Relaxed structures from a DFT study of these cases:
- the reaction Zr(acnac)* + F* + Hacnac(g) → Zr(acnac)2* + HF(g) (acnac = 4-iminopent-2-en-2-olate) at a top Zr atom (originally bonded to 6 F; already out on the surface, 6.4 Å from its lattice site) on fluorinated monoclinic ZrO2(-111), with 18.0 F per nm²
- the reaction Zr(acnac)2* + 2 F* → Zr vacancy + ZrF2(acnac)2(g) (acnac = 4-iminopent-2-en-2-olate) at a top Zr atom (originally bonded to 6 F; already out on the surface, 6.4 Å from its lattice site) on fluorinated monoclinic ZrO2(-111), with 18.0 F per nm²
- the reaction Zr* + 4 F* → Zr vacancy + ZrF4(g) at a top Zr atom (originally bonded to 6 F; already out on the surface, 6.4 Å from its lattice site) on fluorinated monoclinic ZrO2(-111), with 18.0 F per nm²
- the reaction Zr* + 4 F* + 2 Hacnac(g) → Zr vacancy + ZrF2(acnac)2(g) + 2 HF(g) (acnac = 4-iminopent-2-en-2-olate) at a top Zr atom (originally bonded to 6 F; already out on the surface, 6.4 Å from its lattice site) on fluorinated monoclinic ZrO2(-111), with 18.0 F per nm²
- a top Zr atom (originally bonded to 6 F; already out on the surface, 6.4 Å from its lattice site) carrying 1 acnac (the surface has 1 F fewer; acnac = 4-iminopent-2-en-2-olate) on fluorinated monoclinic ZrO2(-111), with 18.0 F per nm²
- a top Zr atom (originally bonded to 6 F; already out on the surface, 6.4 Å from its lattice site) carrying 2 acnac (the surface has 2 F fewer; acnac = 4-iminopent-2-en-2-olate) on fluorinated monoclinic ZrO2(-111), with 18.0 F per nm²

They can include metastable forms and reference structures, such as a clean host or a free molecule. Learned potentials proposed many of the starting structures, and made any amorphous part.

A slab (C10F46H16N2O50Zr36), relaxed in r2SCAN+rVV10 with the first 48 atoms held:
160
Lattice="11.9703 0 0 -4.9808 11.1149 0 0 0 30" pbc="T T F"
F 9.416 1.998 6.005
F 3.769 5.708 6.004
F -1.879 9.416 6
F 6.556 1.361 6.582
F 0.907 5.067 6.582
F 7.224 8.771 6.582
F 2.499 2.951 6.812
F 8.819 6.657 6.812
F 3.168 10.36 6.813
F -0.054 2.424 6.918
F 6.268 6.127 6.92
F 0.618 9.832 6.919
F 1.662 0.015 7.116
F 7.983 3.722 7.116
F 2.332 7.427 7.116
F 10.669 0.321 7.457
F 5.018 4.027 7.457
F -0.633 7.733 7.457
Zr 9.733 2.516 7.792
Zr 4.082 6.221 7.793
Zr -1.568 9.925 7.79
O 4.276 0.652 7.855
O -1.375 4.358 7.854
O 4.945 8.062 7.856
Zr 6.382 0.217 8.083
Zr 0.73 3.923 8.081
Zr 7.05 7.628 8.082
Zr 3.832 2.529 8.253
Zr -1.818 6.235 8.253
Zr 4.502 9.94 8.254
F 8.421 0.907 8.529
F 2.77 4.612 8.528
F -2.88 8.319 8.529
Zr 0.496 0.382 8.725
Zr 6.815 4.087 8.724
Zr 1.165 7.793 8.724
F 1.828 2.098 8.913
F 8.149 5.802 8.914
F 2.499 9.507 8.915
O 5.924 2.207 8.965
O 0.273 5.912 8.964
O 6.593 9.617 8.966
O -0.662 2.122 9.224
O 5.658 5.827 9.225
O 0.008 9.533 9.225
O 8.57 3.279 9.473
O 2.92 6.984 9.473
O -2.73 10.69 9.473
O 3.823 2.964 10.213
O -1.795 6.617 10.203
O 4.527 10.391 10.185
O 6.62 0.239 10.498
O 7.347 7.661 10.505
O 0.989 3.923 10.551
O 0.239 0.28 10.819
O 6.54 4.014 10.836
O 0.901 7.701 10.848
Zr -0.064 5.697 11.137
Zr 6.232 9.437 11.138
Zr 5.494 2.053 11.163
Zr -0.32 2.307 11.343
Zr 6.037 6.083 11.312
O 4.926 7.883 11.25
O 4.231 0.464 11.351
Zr 0.392 9.779 11.365
O 9.647 1.744 11.514
Zr 8.58 3.562 11.546
O -1.372 4.119 11.501
O 4.076 5.455 11.529
Zr 2.968 7.25 11.528
Zr -2.693 10.945 11.548
O -1.567 9.151 11.577
Zr 8.392 0.165 11.681
Zr -2.858 7.571 11.725
Zr 2.808 3.879 11.821
O 8.113 5.639 12.015
O 2.468 9.349 12.031
O 1.759 1.927 12.088
O 7.248 1.973 12.326
O 1.709 5.67 12.382
O -3.97 9.376 12.384
O -1.136 6.628 12.644
O 5.174 10.349 12.657
O 4.491 2.995 12.752
O -0.446 1.64 13.372
O 6.055 6.375 13.37
O 0.524 10.155 13.433
O 3.383 7.551 13.584
O 2.627 0.009 13.717
O 8.571 3.743 13.687
O 8.138 0.143 13.889
O -3.175 7.347 13.868
O 2.297 3.643 13.974
F 0.876 7.578 13.978
Zr 7.757 5.553 14.135
Zr 1.422 1.728 14.157
Zr 2.29 9.256 14.153
F 0.013 5.015 14.297
Zr 10.291 0.168 14.455
Zr 7.664 2.091 14.542
F 5.482 1.433 14.563
F 6.335 3.866 14.592
Zr -1.133 6.841 14.616
F 6.434 8.702 14.592
Zr -3.424 9.235 14.748
F -4.582 10.955 14.745
Zr 1.938 5.754 14.762
Zr 4.28 3.411 14.868
O 4.004 5.394 14.869
O -1.357 8.815 14.913
Zr 4.92 7.249 15.061
F 4.169 9.422 15.199
Zr -0.655 10.779 15.162
O 9.535 1.825 15.293
F 3.149 1.743 15.484
F 9.47 5.567 15.482
F 6.673 6.136 15.764
F 2.669 7.439 15.836
F 1.221 9.775 15.797
F 0.344 2.153 15.892
F 0.253 6.593 16.095
F -2.563 10.549 16.157
F 2.001 4.632 16.349
F 7.104 1.981 16.377
F -3.699 8.257 16.379
F 5.76 11.083 16.435
F 4.789 3.418 16.707
F 4.729 0.226 16.939
F 4.998 7.561 16.948
Zr 10.53 2.054 17.252
O 9.119 3.504 17.582
H 6.869 4.512 17.786
H 0.724 3.675 17.861
N -0.282 3.774 17.972
H 8.013 1.176 18.091
C 8.958 4.618 18.228
N 8.973 0.902 18.283
H 7.438 6.135 18.251
H 2.998 9.086 18.324
C 7.548 5.066 18.432
C -0.601 4.928 18.52
H 1.456 5.556 18.608
H -3.481 10.247 18.631
O -0.34 1.063 18.663
C -1.938 5.337 18.702
H 0.274 6.873 18.716
H 1.981 10.485 18.721
C 4.111 10.816 18.806
C 0.484 5.843 19.004
C 2.898 9.956 18.981
C 6.557 10.954 19.106
H -2.125 6.285 19.19
C 5.363 10.275 19.183
H 7.26 4.868 19.469
C -4.12 10.336 19.515
H 5.377 9.262 19.56
H 7.709 9.352 19.955
H 2.831 9.578 20.003
H 0.519 5.803 20.097
H -3.602 10.991 20.219

A slab (C10F46H16N2O50Zr36), relaxed in r2SCAN+rVV10 with the first 48 atoms held:
160
Lattice="11.9703 0 0 -4.9808 11.1149 0 0 0 30" pbc="T T F"
F 9.416 1.998 6.005
F 3.769 5.708 6.004
F -1.879 9.416 6
F 6.556 1.361 6.582
F 0.907 5.067 6.582
F 7.224 8.771 6.582
F 2.499 2.951 6.812
F 8.819 6.657 6.812
F 3.168 10.36 6.813
F -0.054 2.424 6.918
F 6.268 6.127 6.92
F 0.618 9.832 6.919
F 1.662 0.015 7.116
F 7.983 3.722 7.116
F 2.332 7.427 7.116
F 10.669 0.321 7.457
F 5.018 4.027 7.457
F -0.633 7.733 7.457
Zr 9.733 2.516 7.792
Zr 4.082 6.221 7.793
Zr -1.568 9.925 7.79
O 4.276 0.652 7.855
O -1.375 4.358 7.854
O 4.945 8.062 7.856
Zr 6.382 0.217 8.083
Zr 0.73 3.923 8.081
Zr 7.05 7.628 8.082
Zr 3.832 2.529 8.253
Zr -1.818 6.235 8.253
Zr 4.502 9.94 8.254
F 8.421 0.907 8.529
F 2.77 4.612 8.528
F -2.88 8.319 8.529
Zr 0.496 0.382 8.725
Zr 6.815 4.087 8.724
Zr 1.165 7.793 8.724
F 1.828 2.098 8.913
F 8.149 5.802 8.914
F 2.499 9.507 8.915
O 5.924 2.207 8.965
O 0.273 5.912 8.964
O 6.593 9.617 8.966
O -0.662 2.122 9.224
O 5.658 5.827 9.225
O 0.008 9.533 9.225
O 8.57 3.279 9.473
O 2.92 6.984 9.473
O -2.73 10.69 9.473
O 3.845 2.975 10.209
O -1.792 6.64 10.201
O 4.521 10.377 10.193
O 6.639 0.247 10.501
O 7.335 7.652 10.501
O 1.012 3.948 10.564
O 0.232 0.279 10.839
O 6.549 4.005 10.843
O 0.897 7.694 10.848
Zr -0.069 5.712 11.147
Zr 6.232 9.434 11.128
Zr 5.517 2.046 11.156
O 4.243 0.46 11.33
Zr 6.034 6.077 11.319
O 4.924 7.885 11.278
Zr 0.382 9.781 11.341
Zr -0.277 2.346 11.352
O -1.393 4.156 11.407
O 9.666 1.741 11.521
Zr 8.606 3.548 11.544
O 4.077 5.457 11.54
Zr 2.967 7.25 11.541
Zr -2.689 10.948 11.541
O -1.578 9.14 11.565
Zr 8.413 0.168 11.701
Zr -2.864 7.564 11.728
Zr 2.814 3.871 11.815
O 1.844 1.893 12.024
O 8.101 5.624 12.038
O 2.429 9.347 12.028
O 7.27 1.951 12.362
O 1.71 5.676 12.408
O -3.992 9.343 12.381
O 4.516 2.972 12.746
O -1.163 6.63 12.669
O 5.172 10.375 12.676
O -0.336 2.182 13.345
O 6.039 6.363 13.393
O 0.434 10.099 13.428
O 3.392 7.621 13.613
O 8.64 3.719 13.722
O -2.383 11.085 13.69
O 8.074 0.042 13.916
O -3.227 7.359 13.882
O 2.316 3.63 13.962
F 0.835 7.528 14.035
Zr 1.38 1.767 14.12
Zr 7.751 5.53 14.143
Zr 2.164 9.23 14.141
F -0.058 5.006 14.314
F -4.763 11.019 14.315
F 5.543 1.378 14.605
Zr 7.773 2.053 14.552
F 6.377 3.819 14.559
Zr -1.191 6.865 14.645
F 6.213 8.794 14.601
Zr 5.124 10.85 14.632
Zr -3.523 9.294 14.674
Zr 4.327 3.353 14.83
Zr 1.862 5.648 14.798
O 3.964 5.325 14.854
O -1.46 8.836 14.975
Zr 4.845 7.132 15.095
Zr -0.743 10.782 15.154
O 9.629 1.553 15.309
F 3.195 1.715 15.429
F 9.416 5.595 15.528
F 3.928 9.366 15.468
F 6.639 6.085 15.772
F 1.135 9.761 15.807
F 2.638 7.248 15.89
F 0.453 1.983 15.97
F 0.157 6.559 16.14
F -2.787 10.649 16.068
F 8.074 8.347 16.306
F 7.192 2.032 16.38
F 1.901 4.527 16.366
F 6.042 10.85 16.454
F 4.828 3.396 16.677
F 4.555 0.119 16.98
F 4.978 7.506 16.97
Zr 10.691 1.817 17.278
O 9.334 3.314 17.558
H 7.111 4.405 17.646
H 8.091 0.96 17.936
H 0.903 3.317 18.088
N -0.101 3.468 18.133
N 9.036 0.655 18.159
C 9.176 4.432 18.205
H 7.7 5.996 18.195
H 2.974 8.864 18.232
C 7.77 4.919 18.343
H 0.754 6.425 18.471
H 1.98 10.302 18.542
C -0.394 4.646 18.634
C -1.725 5.112 18.736
H -3.512 9.92 18.731
C 4.114 10.578 18.713
O -0.316 0.793 18.755
C 2.87 9.757 18.857
H 1.67 5.05 19.1
C 0.702 5.546 19.117
H -1.901 6.067 19.211
C 5.334 10.012 19.155
C 6.54 10.672 19.156
H 7.416 4.694 19.354
H 5.31 8.994 19.516
C -4.167 10.021 19.602
H 2.749 9.415 19.886
H 7.625 9.037 20.03
H 0.484 5.891 20.129
H -3.651 10.658 20.322

A slab (C10F46H16N2O50Zr36), relaxed in r2SCAN+rVV10 with the first 48 atoms held:
160
Lattice="11.9703 0 0 -4.9808 11.1149 0 0 0 30" pbc="T T F"
F 9.416 1.998 6.005
F 3.769 5.708 6.004
F -1.879 9.416 6
F 6.556 1.361 6.582
F 0.907 5.067 6.582
F 7.224 8.771 6.582
F 2.499 2.951 6.812
F 8.819 6.657 6.812
F 3.168 10.36 6.813
F -0.054 2.424 6.918
F 6.268 6.127 6.92
F 0.618 9.832 6.919
F 1.662 0.015 7.116
F 7.983 3.722 7.116
F 2.332 7.427 7.116
F 10.669 0.321 7.457
F 5.018 4.027 7.457
F -0.633 7.733 7.457
Zr 9.733 2.516 7.792
Zr 4.082 6.221 7.793
Zr -1.568 9.925 7.79
O 4.276 0.652 7.855
O -1.375 4.358 7.854
O 4.945 8.062 7.856
Zr 6.382 0.217 8.083
Zr 0.73 3.923 8.081
Zr 7.05 7.628 8.082
Zr 3.832 2.529 8.253
Zr -1.818 6.235 8.253
Zr 4.502 9.94 8.254
F 8.421 0.907 8.529
F 2.77 4.612 8.528
F -2.88 8.319 8.529
Zr 0.496 0.382 8.725
Zr 6.815 4.087 8.724
Zr 1.165 7.793 8.724
F 1.828 2.098 8.913
F 8.149 5.802 8.914
F 2.499 9.507 8.915
O 5.924 2.207 8.965
O 0.273 5.912 8.964
O 6.593 9.617 8.966
O -0.662 2.122 9.224
O 5.658 5.827 9.225
O 0.008 9.533 9.225
O 8.57 3.279 9.473
O 2.92 6.984 9.473
O -2.73 10.69 9.473
O 3.839 2.985 10.203
O -1.803 6.626 10.206
O 4.527 10.382 10.192
O 6.631 0.254 10.509
O 1.001 3.926 10.541
O 7.353 7.656 10.523
O 0.236 0.272 10.823
O 6.533 4.013 10.836
O 0.901 7.712 10.842
Zr -0.064 5.709 11.131
Zr 6.231 9.428 11.144
Zr 5.503 2.042 11.153
O 4.924 7.875 11.237
O 4.22 0.45 11.27
Zr -0.333 2.304 11.343
Zr 6.049 6.081 11.363
Zr 0.382 9.784 11.353
O 9.652 1.748 11.492
Zr 8.586 3.591 11.516
O -1.36 4.127 11.453
Zr 2.972 7.26 11.532
Zr -2.693 10.941 11.545
O 4.1 5.439 11.614
O -1.569 9.146 11.605
Zr 8.406 0.179 11.692
Zr 2.783 3.873 11.786
Zr -2.873 7.552 11.758
O 2.451 9.362 12.03
O 1.727 1.934 12.083
O 8.105 5.625 12.059
O 7.275 2.004 12.341
O 1.709 5.689 12.362
O -3.969 9.371 12.41
O -1.135 6.631 12.644
O 4.386 2.812 12.727
O 5.182 10.347 12.672
O -0.472 1.661 13.398
O 6.152 6.531 13.402
O 0.537 10.28 13.424
O 8.767 3.734 13.612
O 3.398 7.604 13.575
O 2.64 0.032 13.695
O 8.175 0.188 13.879
O 2.314 3.68 13.95
F 6.229 3.98 13.907
O -3.166 7.335 13.919
F 0.882 7.635 13.953
Zr 1.428 1.764 14.145
Zr 2.3 9.308 14.142
F 0.029 5.052 14.291
Zr 7.779 5.491 14.254
Zr 10.304 0.132 14.49
Zr 7.784 2.242 14.486
Zr -1.115 6.881 14.61
F 6.409 8.846 14.638
Zr 4.342 3.471 14.74
Zr -3.409 9.265 14.729
F 5.755 1.572 14.796
O 4.028 5.434 14.835
Zr 1.952 5.782 14.757
F -4.538 11.016 14.758
O -1.338 8.868 14.896
Zr 4.943 7.299 15.041
Zr -0.639 10.826 15.129
F 4.129 9.463 15.231
F 3.255 1.77 15.388
O 9.474 1.718 15.486
F -2.436 5.604 15.54
F 7.605 3.791 15.804
F 6.625 6.141 15.797
F 2.674 7.455 15.824
F 1.202 9.796 15.781
F 0.339 2.195 15.877
F 0.27 6.628 16.09
F -2.529 10.603 16.14
F 2.012 4.643 16.312
F -3.699 8.323 16.378
F 5.829 10.965 16.465
F 4.976 3.409 16.554
F 4.752 0.29 16.925
F 5.014 7.632 16.923
Zr 10.705 1.861 17.388
H 2.897 9.759 17.991
N 9.217 3.31 18.085
H 6.141 4.282 18.143
H 9.527 4.272 18.179
C 7.332 1.87 18.323
C 7.937 3.154 18.328
O -0.163 3.366 18.26
H 1.01 5.611 18.345
C 8.071 0.711 18.446
O 9.373 0.713 18.436
H 6.254 1.808 18.378
H 7.585 5.274 18.402
N 0.263 0.75 18.491
H 1.383 10.526 18.543
H -4.846 10.857 18.479
H 3.351 0.157 18.684
C 1.031 3.52 18.745
C 7.093 4.34 18.668
C 2.462 10.492 18.674
C 1.464 1.105 18.9
C 1.864 2.454 19.007
C 1.413 4.922 19.084
H 2.493 5.038 19.145
H -2.928 10.165 19.159
C 2.453 0.054 19.297
H 2.862 2.658 19.369
H 6.885 4.338 19.742
H 2.706 10.158 19.687
H 0.979 5.172 20.058
H 2.745 0.189 20.34

A slab (C10F46H16N2O50Zr36), relaxed in r2SCAN+rVV10 with the first 48 atoms held:
160
Lattice="11.9703 0 0 -4.9808 11.1149 0 0 0 30" pbc="T T F"
F 9.416 1.998 6.005
F 3.769 5.708 6.004
F -1.879 9.416 6
F 6.556 1.361 6.582
F 0.907 5.067 6.582
F 7.224 8.771 6.582
F 2.499 2.951 6.812
F 8.819 6.657 6.812
F 3.168 10.36 6.813
F -0.054 2.424 6.918
F 6.268 6.127 6.92
F 0.618 9.832 6.919
F 1.662 0.015 7.116
F 7.983 3.722 7.116
F 2.332 7.427 7.116
F 10.669 0.321 7.457
F 5.018 4.027 7.457
F -0.633 7.733 7.457
Zr 9.733 2.516 7.792
Zr 4.082 6.221 7.793
Zr -1.568 9.925 7.79
O 4.276 0.652 7.855
O -1.375 4.358 7.854
O 4.945 8.062 7.856
Zr 6.382 0.217 8.083
Zr 0.73 3.923 8.081
Zr 7.05 7.628 8.082
Zr 3.832 2.529 8.253
Zr -1.818 6.235 8.253
Zr 4.502 9.94 8.254
F 8.421 0.907 8.529
F 2.77 4.612 8.528
F -2.88 8.319 8.529
Zr 0.496 0.382 8.725
Zr 6.815 4.087 8.724
Zr 1.165 7.793 8.724
F 1.828 2.098 8.913
F 8.149 5.802 8.914
F 2.499 9.507 8.915
O 5.924 2.207 8.965
O 0.273 5.912 8.964
O 6.593 9.617 8.966
O -0.662 2.122 9.224
O 5.658 5.827 9.225
O 0.008 9.533 9.225
O 8.57 3.279 9.473
O 2.92 6.984 9.473
O -2.73 10.69 9.473
O 3.826 2.962 10.213
O -1.797 6.615 10.203
O 4.524 10.392 10.186
O 6.619 0.238 10.504
O 0.986 3.922 10.544
O 7.346 7.665 10.508
O 0.239 0.279 10.813
O 6.54 4.012 10.838
O 0.898 7.702 10.848
Zr -0.067 5.695 11.135
Zr 6.226 9.437 11.138
Zr 5.499 2.052 11.165
Zr -0.323 2.301 11.335
Zr 6.037 6.083 11.313
O 4.925 7.882 11.253
O 4.228 0.467 11.362
Zr 0.391 9.78 11.369
O 9.647 1.744 11.514
O -1.369 4.113 11.512
O 4.078 5.456 11.53
Zr 2.965 7.251 11.527
Zr -2.695 10.948 11.545
Zr 8.579 3.561 11.552
O -1.572 9.154 11.579
Zr 8.393 0.162 11.693
Zr -2.862 7.572 11.727
Zr 2.809 3.881 11.815
O 8.112 5.643 12.013
O 2.467 9.345 12.036
O 1.766 1.934 12.079
O 7.253 1.968 12.334
O 1.707 5.669 12.372
O -3.979 9.387 12.392
O -1.144 6.627 12.64
O 5.163 10.338 12.659
O 4.502 3.002 12.752
O -0.422 1.545 13.344
O 6.058 6.379 13.375
O 0.526 10.163 13.433
O 3.37 7.531 13.586
O 2.589 -0.001 13.726
O 8.568 3.753 13.684
O 8.142 0.131 13.902
O -3.183 7.36 13.869
O 2.305 3.651 13.965
F 0.871 7.58 13.961
Zr 1.418 1.733 14.141
Zr 7.762 5.558 14.14
Zr 2.282 9.248 14.158
F 0.02 5.024 14.291
Zr 10.299 0.125 14.474
F 5.474 1.44 14.568
Zr 7.688 2.08 14.556
F 6.355 3.857 14.646
Zr -1.136 6.853 14.609
F 6.423 8.76 14.581
Zr 1.945 5.762 14.749
Zr -3.421 9.268 14.731
Zr 4.285 3.409 14.863
O 4.016 5.392 14.883
O -1.36 8.825 14.895
F -4.579 11.01 14.952
Zr 4.925 7.249 15.061
O 9.591 1.839 15.231
F 4.161 9.395 15.192
Zr -0.641 10.784 15.179
F 3.131 1.745 15.483
F -2.495 5.579 15.485
F 0.319 2.317 15.807
F 6.691 6.158 15.769
F 2.662 7.44 15.832
F 1.192 9.75 15.798
F 0.253 6.606 16.083
F -2.513 10.541 16.176
F 7.17 1.834 16.376
F 2.008 4.648 16.351
F -3.713 8.304 16.37
F 5.582 11.096 16.516
F 4.783 3.366 16.707
F 5.005 7.553 16.943
F 4.736 0.244 16.951
Zr 10.575 2.115 17.203
O 9.077 3.468 17.505
H 0.648 3.958 17.697
H 6.759 4.332 17.711
N -0.353 3.929 17.873
H 1.307 1.509 17.969
N 0.376 1.201 18.238
C 8.826 4.522 18.219
C 7.386 4.846 18.436
H 7.201 5.919 18.395
C -0.763 5.016 18.495
H 1.22 5.856 18.516
H -3.229 9.608 18.64
C -2.125 5.288 18.741
O 9.709 1.156 18.761
H -0.079 7.027 18.806
H 2.571 0.032 18.918
C 0.413 0.099 18.945
C 0.251 6.005 18.989
H 3.09 10.211 19.065
C -3.261 10.536 19.219
C 9.951 0.013 19.347
H -2.38 6.185 19.288
H 7.095 4.486 19.428
C 6.228 10.595 19.451
C 3.763 10.446 19.894
H 6.342 9.652 19.967
H 0.364 5.881 20.07
H -3.176 10.272 20.274
H 4.015 9.53 20.423
H 8.204 0.011 20.556

A slab (C10F46H16N2O50Zr36), relaxed in r2SCAN+rVV10 with the first 48 atoms held:
160
Lattice="11.9703 0 0 -4.9808 11.1149 0 0 0 30" pbc="T T F"
F 9.416 1.998 6.005
F 3.769 5.708 6.004
F -1.879 9.416 6
F 6.556 1.361 6.582
F 0.907 5.067 6.582
F 7.224 8.771 6.582
F 2.499 2.951 6.812
F 8.819 6.657 6.812
F 3.168 10.36 6.813
F -0.054 2.424 6.918
F 6.268 6.127 6.92
F 0.618 9.832 6.919
F 1.662 0.015 7.116
F 7.983 3.722 7.116
F 2.332 7.427 7.116
F 10.669 0.321 7.457
F 5.018 4.027 7.457
F -0.633 7.733 7.457
Zr 9.733 2.516 7.792
Zr 4.082 6.221 7.793
Zr -1.568 9.925 7.79
O 4.276 0.652 7.855
O -1.375 4.358 7.854
O 4.945 8.062 7.856
Zr 6.382 0.217 8.083
Zr 0.73 3.923 8.081
Zr 7.05 7.628 8.082
Zr 3.832 2.529 8.253
Zr -1.818 6.235 8.253
Zr 4.502 9.94 8.254
F 8.421 0.907 8.529
F 2.77 4.612 8.528
F -2.88 8.319 8.529
Zr 0.496 0.382 8.725
Zr 6.815 4.087 8.724
Zr 1.165 7.793 8.724
F 1.828 2.098 8.913
F 8.149 5.802 8.914
F 2.499 9.507 8.915
O 5.924 2.207 8.965
O 0.273 5.912 8.964
O 6.593 9.617 8.966
O -0.662 2.122 9.224
O 5.658 5.827 9.225
O 0.008 9.533 9.225
O 8.57 3.279 9.473
O 2.92 6.984 9.473
O -2.73 10.69 9.473
O 3.853 2.982 10.178
O -1.819 6.66 10.218
O 4.536 10.377 10.207
O 6.673 0.23 10.534
O 0.995 3.951 10.51
O 7.352 7.634 10.618
O 0.227 0.293 10.833
O 6.551 4.011 10.824
O 0.903 7.717 10.833
Zr 5.552 2.013 11.124
O 4.237 0.459 11.239
Zr -0.137 5.756 11.151
Zr 6.243 9.435 11.182
Zr -0.271 2.36 11.28
O -1.397 4.15 11.316
O 4.924 7.863 11.289
Zr 0.381 9.779 11.331
Zr 6.064 6.061 11.424
Zr 8.608 3.57 11.479
Zr 2.989 7.264 11.494
O 9.759 1.747 11.606
O -1.576 9.154 11.597
Zr -2.69 10.979 11.56
Zr 2.771 3.836 11.739
O 4.084 5.442 11.653
Zr 8.483 0.155 11.771
Zr -2.848 7.561 11.869
O 1.711 1.93 12.081
O 8.114 5.565 12.149
O 2.48 9.305 12.051
O 7.366 1.983 12.302
O 1.668 5.699 12.344
O -3.963 9.42 12.429
O 4.404 2.851 12.61
O -1.138 6.577 12.734
O 5.188 10.304 12.723
F -0.245 2.687 13.397
O 0.486 10.187 13.368
O 6.115 6.528 13.472
F 8.959 3.683 13.596
O 2.692 0.134 13.676
O 3.283 7.429 13.682
O 8.11 0.044 13.93
O 2.445 3.762 13.91
O 6.426 3.908 13.956
O -3.23 7.421 13.985
F 0.801 7.621 14.105
Zr 2.167 9.289 14.124
Zr 1.434 1.794 14.316
Zr 7.765 5.433 14.319
Zr 2.126 5.773 14.441
O 0.198 0.164 14.517
O 5.619 1.463 14.506
Zr 7.532 2.122 14.512
Zr 4.579 3.366 14.574
Zr -3.498 9.503 14.696
Zr -1.205 7.063 14.811
F 6.275 8.898 14.757
O -1.45 9.053 14.807
Zr 5.22 10.887 14.777
F 9.675 1.723 14.917
F 0.206 5.328 14.893
O 4.085 5.316 15.087
Zr 4.942 7.163 15.128
Zr -0.627 10.983 15.062
F 3.925 9.198 15.34
F 3.292 1.903 15.413
F -2.436 5.547 15.456
F 7.95 3.692 15.801
F 1.085 9.806 15.779
F 0.811 2.589 15.948
F 6.699 6.163 15.886
F 2.375 7.004 16.009
F -2.572 10.867 16.083
F 7.417 1.171 16.337
F -3.762 8.589 16.369
F 5.38 3.118 16.539
F -0.542 7.183 16.622
F 5.288 10.87 16.712
F 4.846 0.55 16.947
F 4.924 7.513 17.01
H -1.451 3.556 17.093
Zr 6.271 1.815 18.073
H 9.062 1.644 18.168
C -1.576 3.669 18.174
H 1.479 7.921 18.165
H 3.049 10.691 18.208
N 8.379 2.351 18.432
C 8.939 3.545 18.502
H -1.17 4.638 18.458
H 3.108 8.549 18.452
H -0.997 2.873 18.647
N 2.135 10.931 18.585
C 8.212 4.707 18.831
H 8.742 5.648 18.872
H 5.304 6.1 18.858
C 2.095 8.51 18.851
O 6.154 3.609 19.046
C 1.486 9.868 18.994
C 6.866 4.694 19.119
O 5.004 1.171 19.515
C 6.128 5.914 19.548
H 6.771 6.791 19.566
C 0.183 9.942 19.554
H 2.438 0.446 19.677
C 4.499 0 19.801
H 2.099 7.989 19.811
H -0.298 9.012 19.824
C 3.14 0.038 20.409
H 5.698 5.746 20.538
H -2.179 10.165 20.712
H 3.138 0.711 21.268
